Simulation summary

compound; case; theory; remark; e²qQ/h for ¹¹B [MHz]; EFG asymmetry parameter η; spin density integrated over the atom's Voronoi cell [electrons]; atomic s spin population ρs (PAW sphere) [electrons]; Np↑ − Np↓ in the atom's PAW sphere [electrons]
4H-carborundum; B_C-Al_Si, 4H polytype, charge +1, spin 1/2, on the hexagonal site of Si and the quasi-cubic site of C, about Cs symmetry, nucleus: B with 3 Si at 1.93 to 1.96 Å and 1 Al at 2.38 Å, part of the defect and with the most spin; HSE06 hybrid DFT; "this charge is never the stable one; probably depends on the cell's size"; 4.84; 0.36; 0.168; 0.005; 0.106